According to DFT-PBE, BaCaTi2O6 [P4/mmm] (remark: doubtful: it includes the strain energy of another functional's geometry) has a ΔE_f of -3.30 eV/atom.
According to DFT-PBEsol, V2PdNiSi2 [R3m] has a ΔE_f of -0.07 eV/atom.
At the DFT-PBEsol level, Ag2AuBr3 [P-3m1] shows a ΔE_f of -0.19 eV/atom.
According to PW91, Hf2Ti3N5 [R-3m] (remark: doubtful: it includes the strain energy of another functional's geometry) has a ΔE_f of -1.95 eV/atom.
According to RPBE, CsSnI2Br perovskite [P4/mmm] (remark: doubtful: it includes the strain energy of another functional's geometry) has a ΔE_f of -1.06 eV/atom.
At the DFT-PBEsol level, BaSrTi2S6 [P4/mmm] (remark: doubtful: it includes the strain energy of another functional's geometry) shows a ΔE_f of -1.64 eV/atom.
At the TPSS level, YSc2InN4 [R-3m] shows a ΔE_f of -1.37 eV/atom.
At the DFT-PBEsol level, Pb2C [Imma] shows a ΔE_f of 0.79 eV/atom.